crystal	symmetry	system	functional	result
rhombohedral MgGeTe2	No. 166	vanadium replacing Mg, in the growth regime where the defect forms most readily	r2SCAN+rVV10 with HSE06 band edges	formation energy with Fermi level in mid gap 0.37 eV
monoclinic Cu2CdSnSeS3(20-1) surface	No. 8	Cu2SeS termination above CdSnS2, from the bulk band edges	DFT-HSE06	electron affinity 5.16 eV
L21 TbAg2In(111) surface	-	Ag termination above In and, on the other side, Tb termination above Ag	DFT-r2SCAN	mean surface energy 1.18 J/m²; mean tensile surface stress averaged over directions 1.9 N/m
diamond-cubic Ge	-	In diffusing interstitially, 1+ charge state	DFT-HSE06	migration barrier (in all three dimensions) 1.35 eV